Simulation summary

Within PW91, SiGe3 in Cm (remark: doubtful: it includes the strain energy of another functional's geometry) is found to have an alloy formation energy referenced to the C2/m phases of silicon and germanium of 7.531 meV per atom.
Si5Ge3 in Cm was studied in r2SCAN (remark: doubtful), where its alloy formation energy referenced to the C2/m phases of silicon and germanium equals 6.607 meV per atom.
monoclinic ordered Si0.375Ge0.625 in Cm, No. 8 was studied in PBEsol, where its alloy formation energy referenced to the C2/m phases of silicon and germanium equals 12.51 meV per atom.